Computed values

Q: What does r²SCAN give for AlCeGe (I4₁md)?
A: The density is 5.86 g/cm³, the energy above competing phases is -69 meV/atom, the cohesive energy is 4.55 eV/atom and the states at Fermi level is 0.16 per eV per atom.

Task: estimate the r²SCAN result for RhCeSi₂ (Cmcm).
Answer: density 6.71 g/cm³, energy above competing phases 11 meV/atom, cohesive energy 5.66 eV/atom and states at Fermi level 1.04 per eV per atom

Task: estimate the r²SCAN result for MoCrNa₂S₄ (P2/c).
Answer: density 3.68 g/cm³ and cohesive energy 4.02 eV/atom

Q: What does PBEsol give for Au₂SmGe₂ (I4/mmm)?
A: The density is 11.65 g/cm³ and the states at Fermi level is 0.26 per eV per atom.

Task: estimate the r²SCAN result for ZnRu₂Mo (Fm3̄m).
Answer: density 10.78 g/cm³, energy above competing phases -26 meV/atom, cohesive energy 5.04 eV/atom and states at Fermi level 0.19 per eV per atom

Q: What does PBE give for GaV₆Si (Pm3̄)?
A: The density is 6.28 g/cm³, the energy above competing phases is 3 meV/atom, the cohesive energy is 5.25 eV/atom and the states at Fermi level is 1.83 per eV per atom.

Q: What does PBE give for CsIrSe2 (R3m)?
A: The density is 7.68 g/cm³, the energy above competing phases is 39 meV/atom and the cohesive energy is 3.90 eV/atom.

Task: estimate the PBE result for Fe2WO6 (P42/mnm).
Answer: density 6.70 g/cm³, energy above competing phases 66 meV/atom and cohesive energy 5.72 eV/atom

Q: What does r²SCAN give for PbK₄O₃ (Cc) (NM calculation)?
A: The density is 3.72 g/cm³ and the cohesive energy is 3.17 eV/atom.

Task: estimate the r²SCAN result for W₃Sc₂O₁₂ (P622).
Answer: density 4.61 g/cm³, energy above competing phases 129 meV/atom and cohesive energy 6.55 eV/atom
Experiment gives W3Sc2O12 (Pbcn) a density of 4.49 g/cm³.

Task: estimate the r²SCAN+rVV10 result for La₂BaS₄ (C2/m).
Answer: density 4.39 g/cm³ and cohesive energy 5.73 eV/atom
In experiments on La2BaS4 (Th3P4 type, I-43d), the density is 5.09 g/cm³ (X-ray density).

Q: What does r²SCAN give for PtCoO₂ delafossite?
A: The density is 11.61 g/cm³, the energy above competing phases is -113 meV/atom, the cohesive energy is 5.10 eV/atom and the states at Fermi level is 0.10 per eV per atom.

Task: estimate the r²SCAN result for brownmillerite-type AlMnSr₂O₅.
Answer: density 4.77 g/cm³ and cohesive energy 5.68 eV/atom

Task: estimate the r²SCAN result for Os₂LiP₂ (I4/mmm).
Answer: density 10.09 g/cm³, cohesive energy 5.38 eV/atom and states at Fermi level 0.547 per eV per atom

Q: What does r²SCAN give for FeMn₂LiO₄ (I4̄2m)?
A: The density is 4.16 g/cm³ and the cohesive energy is 4.93 eV/atom.

Task: estimate the PBE result for UCaN₂ (I4₁/amd).
Answer: density 8.53 g/cm³, energy above competing phases 60 meV/atom, cohesive energy 5.90 eV/atom and states at Fermi level 0.94 per eV per atom

Task: estimate the PBE result for Cs3LaCl6 (P21/c).
Answer: density 2.96 g/cm³, energy above competing phases -3 meV/atom and cohesive energy 3.74 eV/atom

Q: What does r²SCAN give for Co₃TaH (P6₃/mmc)?
A: The density is 12.07 g/cm³, the energy above competing phases is -6 meV/atom, the cohesive energy is 4.99 eV/atom and the states at Fermi level is 0.58 per eV per atom.

Task: estimate the PBE result for CoSm₂BaO₅ (Immm).
Answer: density 7.29 g/cm³, energy above competing phases 57 meV/atom and states at Fermi level 0.25 per eV per atom

Task: estimate the r²SCAN result for Sn₄AuCs₅ (Cc).
Answer: density 4.20 g/cm³, energy above competing phases 46 meV/atom and cohesive energy 2.35 eV/atom

Task: estimate the r²SCAN result for FeCaF₅ (C2/c).
Answer: density 3.14 g/cm³, energy above competing phases 19 meV/atom and cohesive energy 4.89 eV/atom
When FeCaF5 (P21/c) is measured, the density is 3.22 g/cm³.

Q: What does PBE give for Y₂KAsTe₂ (P3̄m1)?
A: The density is 4.78 g/cm³, the energy above competing phases is 32 meV/atom and the cohesive energy is 4.28 eV/atom.

Q: What does r²SCAN+rVV10 give for SiC₂F₅ (P1̄)?
A: The density is 2.21 g/cm³, the energy above competing phases is 57 meV/atom and the cohesive energy is 5.47 eV/atom.

Task: estimate the PBE result for Mo₂TaB₂ (P4/mbm).
Answer: density 11.05 g/cm³, energy above competing phases 20 meV/atom, cohesive energy 7.19 eV/atom and states at Fermi level 0.45 per eV per atom

Q: What does r²SCAN give for HfK₂S₃ (Pnma)?
A: The density is 3.42 g/cm³ and the cohesive energy is 4.55 eV/atom.

Task: estimate the r²SCAN result for ThMnNi4 (Cmmm).
Answer: density 9.99 g/cm³, cohesive energy 5.00 eV/atom and states at Fermi level 0.485 per eV per atom

Task: estimate the r²SCAN result for W₂LiBO₈ (P2).
Answer: density 5.96 g/cm³, energy above competing phases 50 meV/atom and cohesive energy 6.22 eV/atom

Q: What does PBE give for Hg (Pm3̄n)?
A: The density is 10.53 g/cm³, the energy above competing phases is 5 meV/atom and the cohesive energy is 0.18 eV/atom.
In experiments on Hg (solid, R-3m), the density is 14.193 g/cm³ (solid at melting point) and the cohesive energy is 68 kJ/mol.

Q: What does r²SCAN give for Co₂EuP₂ (I4/mmm)?
A: The density is 7.12 g/cm³, the cohesive energy is 4.59 eV/atom and the states at Fermi level is 0.64 per eV per atom.

Q: What does r²SCAN give for AuIn2 (Fmm2)?
A: The density is 9.52 g/cm³, the cohesive energy is 2.91 eV/atom and the states at Fermi level is 0.361 per eV per atom.
In the lab, AuIn2 (Fm-3m) shows a density of 10.3 g/cm³.

Task: estimate the r²SCAN result for K₄Nb₃O₁₀H₂ (Amm2).
Answer: density 4.27 g/cm³, energy above competing phases 18 meV/atom, cohesive energy 5.34 eV/atom and states at Fermi level 0.16 per eV per atom

Task: estimate the r²SCAN result for BeNi₂W₂Si (Cmcm).
Answer: density 12.47 g/cm³, energy above competing phases -56 meV/atom, cohesive energy 6.02 eV/atom and states at Fermi level 0.40 per eV per atom